r²SCAN predicts that C2Nb7 (space group P21, No. 4) has a density of 8.05 g/cm³, an energy above competing phases of 37 meV/atom, a cohesive energy of 7.05 eV/atom and a states at Fermi level of 0.69 per eV per atom. r²SCAN predicts that C3LiMn4 (space group P4/mmm, No. 123) has a density of 4.94 g/cm³, an energy above competing phases of 289 meV/atom, a cohesive energy of 4.46 eV/atom and a states at Fermi level of 0.25 per eV per atom.